Simulation summary

Calculations on a Zn atom (neighbours O at 1.88, 1.97 and 1.98 Å; H at 1.74 Å; nearest metal In at 2.99 Å; 1.74 Å from the defect) at an O vacancy holding one H (charge +1; as H on metal; the missing O was bonded to 1 In, 1 Ga and 1 Zn; nearest metals In at 2.0 Å, Zn at 2.0 Å, Ga at 3.4 Å, In at 3.6 Å and Zn at 4.1 Å) in a-InGaZnO₄ at a low density of 4.75 g/cm³ with LAK on r2SCAN geometries (remark: such values missed their lab check; a learned potential made the glass) yield a quadrupole coupling C_Q of ⁶⁷Zn of -19.4 MHz and a field-gradient asymmetry η of 0.81.